Computed values

| Formula | Space group | Functional | Lowest zone-center optical phonon frequency (negative if imaginary) [cm⁻¹] |
|---|---|---|---|
| KLiCu2Br4 | I222 | r²SCAN | 35.87 |